Compound  Symmetry  System  Method  Result
ordered W0.5Mo0.5S2  -  isolated sheet, +0.75% uniaxial strain along the shortest lattice vector  DFT (PBEsol)  hole effective mass (harmonic mean over directions) 0.482 m0; energy relative to the unstrained structure 0.612 meV/atom; uniaxial stress (tension positive) 1.020 N/m
trigonal ordered Na1.5Li1.5Sb  P3m1  using the Na3Li3As2 cell parameters  revPBE  hole effective mass (harmonic mean over directions) 0.416 m0